DFT results

r²SCAN+rVV10 run on parallel bilayer of SnS2 on H-MoTe2 in AbA AbC stacking, anion positions in capital letters, lowest plane first, strained to remove the lattice mismatch (remark: not checked against measurements; rough, as the gap is nearly or fully closed) finished: energy measured from the AbA BcA registry = 84.26 meV per unit cell, interlayer separation measured between the facing planes of atoms = 3.964 Å, electrostatic potential difference (vacuum above minus vacuum below) = -20.6 mV
r²SCAN+rVV10 run on parallel bilayer of HfS2 on H-MoTe2 in AbA AbC stacking, anion positions in capital letters, lowest plane first, strained to remove the lattice mismatch (remark: not checked against measurements; rough, as the gap is nearly or fully closed) finished: energy measured from the AbA BcA registry = 78.01 meV per unit cell, interlayer separation measured between the facing planes of atoms = 3.851 Å, electrostatic potential difference (vacuum above minus vacuum below) = -233.7 mV
HSE06-D3(BJ) on r²SCAN+rVV10 geometries run on bilayer of PtSSe (S-Pt-Se from the bottom) on H-MoTe2 midway between AbA BcA and AbA CaB stacking, anion positions in capital letters, lowest plane first, strained to remove the lattice mismatch (remark: not checked against measurements; sensitive to the layer spacing, which this method didn't relax) finished: energy measured from the AbA BcA registry = 63.41 meV per unit cell
LDA run on parallel bilayer of CdI2-type ZnCl2 on H-MoTe2 midway between AbA BcA and AbA CaB stacking, anion positions in capital letters, lowest plane first, strained to remove the lattice mismatch (remark: not checked against measurements) finished: energy measured from the AbA BcA registry = 16.57 meV per unit cell, interlayer separation measured between the facing planes of atoms = 3.419 Å, electrostatic potential difference (vacuum above minus vacuum below) = 128.1 mV
r²SCAN+rVV10 run on a parallel bilayer of ZrS2 on H-MoTe2 midway between AbA BcA and AbA CaB stacking, sites lettered from the bottom, anions in capitals, strained to a common lattice (remark: not checked against measurements; rough, as the gap is nearly or fully closed) finished: energy measured from the AbA BcA registry = 27.54 meV per unit cell, interlayer separation measured between the facing planes of atoms = 3.392 Å, electrostatic potential difference (vacuum above minus vacuum below) = -269.2 mV
rev-vdW-DF2 run on parallel bilayer of PtS2 on H-MoTe2 in AbA CaB stacking, anion positions in capital letters, lowest plane first, strained to remove the lattice mismatch (remark: not checked against measurements; sensitive to the choice of valence shells) finished: energy measured from the AbA BcA registry = 23.51 meV per unit cell, interlayer separation measured between the facing planes of atoms = 3.149 Å